W in Im-3m, free-standing 3.02 nm thick (111) film, 33 atomic layers, 300 K, current along [1-21]
functional: PBEsol on rescaled r2SCAN geometries
remark: not checked against measurements
ballistic conductance per width: 17.1 G₀/nm
ballistic conductance per cross-sectional area: 0.440 ×10¹⁵ S/m²
ratio to the bulk's ballistic conductance per area: 0.466
ratio to the bulk's conductivity (at the same constant relaxation time): 0.249

dried amorphous SiO2, with strained, exposed Si and 1.4 free OH per nm², F atom (in FN; bonded to N; accepting an H bond from O) of reacted NF3 (split into FNO (with O from the slab, with no bond to the surface) and 2 × F (on Si)), coverage 0.69 per nm²
functional: PBEsol ΔSCF on r2SCAN+rVV10 geometries
remark: its lab check passed, but had no case like this; one small patch, and a learned potential made the glass; the surface is metastable, as it has a lower form; other products may be lower; less sure, as electrons probably drifted into a level that the hole pulls down
core-level F 1s binding energy (from the vacuum level of the adsorbate-free surface, calibrated to one measured line): 690.41 eV

polar orthorhombic HfO2 (space group 29) with a cation-site Ce fraction of 18.8%, fully relaxed, single Hf26Ce6O64 SQS
functional: r2SCAN+rVV10
effective coordination number of Ce: 6.8
mean bond length of Ce: 2.270 Å
effective coordination number of Hf: 6.7
mean bond length of Hf: 2.138 Å
effective coordination number of O: 3.4
mean bond length of O: 2.155 Å

near-interface N dangling bond back-bonded to two Si and one Ga for Si3N4 on polar GaN faces, 1.5 Å into the amorphous Si3N4 from interface 1, the Ga face, (0001), of GaN against Si3N4, total charge 0, reaction: N• + H2 → N-H + H
functional: RPBE + transition-state theory with a kT/h prefactor
remark: one path at one site in one model; the released atom ends up bonded, not free; not checked against measurements
log10 of the zero-point-corrected reverse rate per second (at 125 °C): -7.2
log10 of the zero-point-corrected reverse rate per second (at 400 °C): 1.2

amorphous indium gallium zinc oxide with an atomic ratio of In:Ga:Zn = 1:1:2, Zn atom (neighbours O at 1.95, 1.98, 2.04 and 2.05 Å; nearest metal Zn at 2.91 Å; 2.74 Å from the defect) at interstitial H (charge 0; as H on metal; nearest metals Zn at 1.8 Å, Zn at 2.4 Å, Zn at 2.4 Å, Zn at 2.7 Å and Zn at 3.1 Å)
functional: LAK on r2SCAN geometries
remark: a learned potential made the glass; the isotropic part lacks core polarization; this form is never the stable one in HSE06
isotropic ⁶⁷Zn hyperfine coupling: -9.2 MHz
principal ⁶⁷Zn hyperfine value (smallest in size): -8.9 MHz
principal ⁶⁷Zn hyperfine value (middle in size): -9.2 MHz
principal ⁶⁷Zn hyperfine value (largest in size): -9.5 MHz

gas-phase DEA reaction MoSF + e⁻ → MoS⁻ + F
functional: CCSD(T)//ωB97X-D3(BJ)
remark: not checked against measurements; some of this molecule's thresholds have a large triples correction
thermochemical threshold energy at 0 K: 4.19 eV

the aqueous cleavage of the Si-H bond of Si(SiH3)3-H (a cluster model of silicon) by acid hydrolysis with H3O⁺, 3 further explicit waters, etchant at 1 mol/L, direct path with no adduct
functional: PBE0-D3(BJ)/SMD//B3LYP-D4
remark: this method missed its lab check; probably too high, as the hydronium must stay beside the bond
Gibbs energy of the reactant complex relative to the separated reactants (25 °C): 31.9 kJ/mol
Gibbs energy of the transition state relative to the separated reactants (Si-O forms, Si-H breaks and 3 H transfers, 25 °C): 130.6 kJ/mol
Gibbs energy of the product complex relative to the separated reactants (25 °C): 10.7 kJ/mol

ZnGaInO4 in P2/m, tungsten–nitrogen complex (W_{In}–N_{O}), cation-ordered supercell, global-minimum configuration found per charge state
functional: hybrid DFT (HSE06)
remark: not checked against measurements
relaxation volume (charge +2, Fermi level at the valence band top): 4.9 Å³
relaxation volume (charge +2, Fermi level at the conduction band bottom): 12.3 Å³
slope of the formation energy with tensile biaxial strain in the (001) plane (charge +2, Fermi level at the valence band top): 237 meV/%
slope of the formation energy with tensile strain under uniaxial stress along [100] (charge +2, Fermi level at the valence band top): 47 meV/%